Compound & Space group & Case & Theory & Closest manganese–selenium distance, charge state 0 [Å] & Mn off-site displacement, q = 0 [Å] \\
\hline
MgZn$_{7}$Se$_{8}$ (magnesium zinc selenide) & F$\bar{4}$3m, cubic & $\mathrm{Mn_{Zn}}$ defect, alloy with ordered site occupancy, 4b crystallographic site with 4 adjacent selenium atoms, 2.47 Å away on average & DFT (r2SCAN) & 2.55 & 0.01 \\